Simulation summary

polar orthorhombic (Pca21) ZrO2 with Ge on 6.25% of the cation sites, (001) film, +1% biaxial strain, Zr30Ge2O64 SQS cell, homogeneous polarization switching via the tetragonal phase / DFT-PBEsol (remark: not checked against measurements; the tetragonal structure is distorted) / switching barrier 20.9 meV per formula unit / energy of the reversed state relative to the start, with the dopants left in place 9.2 meV per formula unit / spontaneous polarization (half the charge switched along c) 40.9 μC/cm²
polar orthorhombic (Pca21) ZrO2 with Ge on 3.12% of the cation sites, no applied stress, one quasirandom Zr31GeO64 supercell, lowest-energy route found for polarity inversion of 32 f.u., path unconstrained / DFT (LDA) (remark: not checked against measurements) / switching barrier 18.0 meV per formula unit
Al0.75Sc0.25N (wurtzite), B content 8.33% of cation sites, ε = +3% (biaxial), (0001) film, Al32Sc12B4N48 SQS supercell, collective wurtzite-to-wurtzite inversion via the layered-hexagonal geometry / r2SCAN+rVV10 (remark: not checked against measurements) / switching barrier 116.3 meV per formula unit / energy of the reversed state relative to the start, with the dopants left in place 13.2 meV per formula unit
polar orthorhombic (Pca21) HfO2 with Ba on 3.12% of the cation sites and compensating vacancies on 1.56% of the O sites, (111) film at -3% biaxial strain, one quasi-random Hf31BaO63 cell, uniform polarization reversal with oxygen crossing the cation planes, through Pbcm / HSE06 on r2SCAN+rVV10 geometries (remark: not checked against measurements) / switching barrier 143.1 meV per formula unit
wurtzite Ga0.75Sc0.25N with B on 2.08% of the cation sites, stress-free, one quasi-random Ga35Sc12BN48 cell, uniform polarization reversal through the layered hexagonal structure / DFT (LDA) (remark: not checked against measurements) / switching barrier 249.8 meV per formula unit / energy of the reversed state relative to the start, with the dopants left in place -0.6 meV per formula unit
vacancy-compensated Mg-doped Pca2₁ ZrO2, Mg on 3.12% of cation sites and vacancies on 1.56% of O sites, (001) film, -2% biaxial strain, Zr31MgO63 SQS cell, homogeneous polarization switching with polar and spacer layers interchanged / r2SCAN+rVV10 (remark: not checked against measurements) / switching barrier 48.3 meV per formula unit / energy of the reversed state relative to the start, with the dopants left in place 25.6 meV per formula unit / spontaneous polarization (half the charge switched along c) 56.0 μC/cm²
polar orthorhombic (Pca21) ZrO2 with Ti on 6.25% of the cation sites, (111) layer, -1% biaxial strain, one quasi-random Zr30Ti2O64 structure, lowest polarization-inversion path found with no constraint on the path, 32 formula units / DFT (LDA) (remark: not checked against measurements) / switching barrier 30.1 meV per formula unit
V,N-codoped polar orthorhombic Hf0.5Zr0.5O2 (Pca2₁) with V on 6.25% of cation sites and N on 3.12% of anion sites, no applied stress, one quasirandom Hf15Zr15V2O62N2 supercell, lowest-energy route found for polarity inversion of 32 f.u., path unconstrained / DFT (LDA) (remark: not checked against measurements) / switching barrier 46.4 meV per formula unit
polar orthorhombic (Pca2_1) Hf0.5Zr0.5O2, La on 3.12% of cation sites, Ga on 3.12% of cation sites, compensating O vacancies on 1.56% of O sites, zero stress, single Hf15Zr15LaGaO63 SQS cell, homogeneous polarization switching with polar and spacer layers interchanged / DFT-PBEsol (remark: not checked against measurements; the band's highest image may be no saddle; another path to the same state is lower) / switching barrier 87.5 meV per formula unit
Al0.67Sc0.33N (wurtzite), Ga content 25% of cation sites, σ = 0, Al20Sc16Ga12N48 SQS (one configuration), homogeneous P reversal, wurtzite → h-BN-like → inverted wurtzite / DFT-r2SCAN (remark: not checked against measurements) / switching barrier 147.7 meV per formula unit / energy of the reversed state relative to the start, with the dopants left in place 0.4 meV per formula unit
AlN (wurtzite), Er content 33.3% of cation sites, no applied stress, one quasirandom Al32Er16N48 supercell, lowest-energy route found for polarity inversion of 48 f.u., path unconstrained / DFT-PBEsol (remark: not checked against measurements) / switching barrier 41.9 meV per formula unit
wurtzite GaN with Ca on 6.25% of the cation sites and compensating vacancies on 2.08% of the N sites, stress-free, one quasi-random Ga45Ca3N47 cell, uniform polarization reversal through the layered hexagonal structure / DFT (LDA) (remark: not checked against measurements) / switching barrier 395.2 meV per formula unit / energy of the reversed state relative to the start, with the dopants left in place 1.5 meV per formula unit / spontaneous polarization (half the charge switched along c) 128.3 μC/cm²
wurtzite GaN co-doped with Sr (8.33% of cation sites) and Ti (8.33% of cation sites), σ = 0, Ga40Sr4Ti4N48 SQS (one configuration), homogeneous P reversal, wurtzite → h-BN-like → inverted wurtzite / DFT-PBEsol (remark: not checked against measurements) / switching barrier 364.6 meV per formula unit / energy of the reversed state relative to the start, with the dopants left in place 12.3 meV per formula unit / spontaneous polarization (half the charge switched along c) 126.6 μC/cm²
La-doped ferroelectric ZrO2 (Pca21, 6.25% cation substitution, 1.56% of O sites vacant for charge compensation) with dopants filling adjacent (001) cation planes one after another, stress-free Zr30La2O63 supercell, uniform polarization switching with interchange of the polar and nonpolar layers / HSE06 on r2SCAN+rVV10 geometries (remark: not checked against measurements) / switching barrier 39.8 meV per formula unit
polar orthorhombic (Pca21) Hf0.5Zr0.5O2 with Ti on 9.38% of the cation sites, stress-free, one quasi-random Zr15Hf14Ti3O64 cell, uniform polarization reversal through the tetragonal structure / HSE06 on r2SCAN+rVV10 geometries (remark: not checked against measurements) / switching barrier 48.1 meV per formula unit
polar orthorhombic (Pca21) Hf0.5Zr0.5O2 with Al on 3.12% of the cation sites, Y on 3.12% of the cation sites and compensating vacancies on 1.56% of the O sites, stress-free, one quasi-random Hf15Zr15AlYO63 cell, uniform polarization reversal with the polar and spacer layers swapping roles / DFT-PBEsol (remark: not checked against measurements; another path to the same state is lower) / switching barrier 87.1 meV per formula unit
polar orthorhombic (Pca21) ZrO2 with Ga on 3.12% of the cation sites, Sc on 3.12% of the cation sites and compensating vacancies on 1.56% of the O sites, stress-free, one quasi-random Zr30GaScO63 cell, uniform polarization reversal with the polar and spacer layers swapping roles / DFT (LDA) (remark: not checked against measurements) / switching barrier 35.9 meV per formula unit / energy of the reversed state relative to the start, with the dopants left in place 22.5 meV per formula unit / spontaneous polarization (half the charge switched along c) 50.1 μC/cm²
polar orthorhombic (Pca21) Hf0.5Zr0.5O2, (001) film at -1% biaxial strain, one quasi-random Hf16Zr16O64 cell, uniform polarization reversal with the polar and spacer layers swapping roles / DFT-PBEsol (remark: not checked against measurements) / switching barrier 61.3 meV per formula unit / spontaneous polarization (half the charge switched along c) 57.6 μC/cm²
noncentrosymmetric orthorhombic Pca2₁ polymorph of HfO2, film orientation (111), 0% biaxial strain, lowest unconstrained path located for switching 32 formula units / DFT-r2SCAN (remark: not checked against measurements) / switching barrier 66.7 meV per formula unit
wurtzite GaN with Li on 4.17% of the cation sites and Zr on 8.33% of the cation sites, stress-free, one quasi-random Ga42Zr4Li2N48 cell, lowest unconstrained path found for polarization reversal in 48 formula units / HSE06 on r2SCAN+rVV10 geometries (remark: not checked against measurements) / switching barrier 85.3 meV per formula unit
vacancy-compensated Mn-doped Pca2₁ HfO2, Mn on 6.25% of cation sites and vacancies on 3.12% of O sites, cell relaxed to zero stress, single Hf30Mn2O62 SQS, all units switched together via the tetragonal structure / r2SCAN+rVV10 (remark: not checked against measurements) / switching barrier 60.0 meV per formula unit / energy of the reversed state relative to the start, with the dopants left in place 23.7 meV per formula unit / spontaneous polarization (half the charge switched along c) 46.5 μC/cm²
polar orthorhombic (Pca21) Hf0.5Zr0.5O2 with Ti on 6.25% of the cation sites, (111) film, +1% biaxial strain, Hf15Zr15Ti2O64 SQS cell, homogeneous polarization switching with polar and spacer layers interchanged / DFT-PBEsol (remark: not checked against measurements; another path to the same state is lower) / switching barrier 63.3 meV per formula unit
vacancy-compensated Mn-doped Pca2₁ ZrO2, Mn on 6.25% of cation sites and vacancies on 3.12% of O sites, cell relaxed to zero stress, single Zr30Mn2O62 SQS, all units switched together via the tetragonal structure / HSE06 on r2SCAN+rVV10 geometries (remark: not checked against measurements; probably an upper bound) / switching barrier 26.6 meV per formula unit
vacancy-compensated Mg-doped Pca2₁ HfO2, Mg on 3.12% of cation sites and vacancies on 1.56% of O sites, 0% biaxially strained (001) film, disorder represented by a single Hf31MgO63 SQS, concerted polarization flip via Pbcm as the oxygens pass between cations from one side of their plane to the other / r2SCAN+rVV10 (remark: not checked against measurements) / switching barrier 162.1 meV per formula unit / energy of the reversed state relative to the start, with the dopants left in place 0.0 meV per formula unit / spontaneous polarization (half the charge switched along c) 66.8 μC/cm²
ZnO (wurtzite), Mg content 33.3% of cation sites, ε = 0% (biaxial), (0001) film, Zn32Mg16O48 SQS supercell, collective wurtzite-to-wurtzite inversion via the layered-hexagonal geometry / DFT-PBEsol (remark: not checked against measurements) / switching barrier 198.7 meV per formula unit / energy of the reversed state relative to the start, with the dopants left in place -0.1 meV per formula unit
polar orthorhombic (Pca2_1) ZrO2, Y on 12.5% of cation sites, Si on 6.25% of cation sites, compensating O vacancies on 3.12% of O sites, no applied stress, one quasirandom Zr26Y4Si2O62 supercell, lowest-energy route found for polarity inversion of 32 f.u., path unconstrained / DFT (LDA) (remark: not checked against measurements) / switching barrier 69.5 meV per formula unit
noncentrosymmetric orthorhombic Pca2₁ polymorph of ZrO2, (111)-oriented layer strained biaxially by -3%, whole-crystal polarization flip where former spacer layers turn polar and former polar layers turn into spacers / DFT-PBEsol (remark: not checked against measurements) / switching barrier 20.9 meV per formula unit / spontaneous polarization (half the charge switched along c) 60.5 μC/cm²
wurtzite Al0.67Sc0.33N with B on 8.33% of the cation sites, (0001) film at -1% biaxial strain, one quasi-random Al28Sc16B4N48 cell, lowest unconstrained path found for polarization reversal in 48 formula units / DFT-r2SCAN (remark: not checked against measurements) / switching barrier 48.9 meV per formula unit
Al0.67Sc0.33N (wurtzite), In content 2.08% of cation sites, no applied stress, one quasirandom Al31Sc16InN48 supercell, lowest-energy route found for polarity inversion of 48 f.u., path unconstrained / HSE06 on r2SCAN+rVV10 geometries (remark: not checked against measurements) / switching barrier 66.3 meV per formula unit
Al0.75Sc0.25N (wurtzite), La content 16.7% of cation sites, ε = +3% (biaxial), (0001) film, Al28Sc12La8N48 SQS supercell, collective wurtzite-to-wurtzite inversion via the layered-hexagonal geometry / DFT-r2SCAN (remark: not checked against measurements) / switching barrier 189.9 meV per formula unit / energy of the reversed state relative to the start, with the dopants left in place -0.4 meV per formula unit / spontaneous polarization (half the charge switched along c) 87.7 μC/cm²
vacancy-compensated Fe-doped Pca2₁ ZrO2, Fe on 6.25% of cation sites and vacancies on 1.56% of O sites, stress-free, one Zr30Fe2O63 SQS, homogeneous ferroelectric reversal, oxygen shifting across the cation planes via the Pbcm phase / r2SCAN+rVV10 (remark: not checked against measurements) / switching barrier 116.1 meV per formula unit / energy of the reversed state relative to the start, with the dopants left in place 5.6 meV per formula unit / spontaneous polarization (half the charge switched along c) 67.8 μC/cm²
AlN (wurtzite), In content 8.33% of cation sites, (0001) layer, +3% biaxial strain, one quasi-random Al44In4N48 structure, lowest polarization-inversion path found with no constraint on the path, 48 formula units / HSE06 on r2SCAN+rVV10 geometries (remark: not checked against measurements) / switching barrier 75.8 meV per formula unit